{"formula": "Hf2AlB6", "sg": "P6/mmm", "xc": "DFT (r2SCAN)", "g(EF) [per eV per atom]": 0.15}